At the GGA-PBEsol level, orthorhombic YNaSTe (Cmmm) shows a bulk elastic modulus of 53 GPa. According to HSE, cubic In4Ni4BiSb3 (P-43m) has a bulk elastic modulus of 91 GPa. At the HSE level, tetragonal CrNi4 (I4/m) shows a bulk elastic modulus of 241 GPa. At the MACE-MPA-0 (machine-learned potential) level, cubic Ti3TaC (Pm-3m) shows a bulk elastic modulus of 151 GPa. According to HSE, monoclinic Ca2MgTeS2 (C2/c) has a bulk elastic modulus of 53 GPa. At the GGA-PBEsol level, tetragonal Ni5AlAs (P4/mmm) shows a bulk elastic modulus of 193 GPa. According to HSEsol, BeLi2Cl4 (I-42m) has a bulk elastic modulus of 18 GPa. According to GGA-PBEsol, tetragonal AgCd2InSe4 (I-42m) has a bulk elastic modulus of 53 GPa.